First-principles data

Task: estimate the DFT-PBE result for PbGe7 (lead germanide) (space group P3m1) (+3.6% uniaxial strain along [1-100]).
Answer: average lateral strain -0.752 %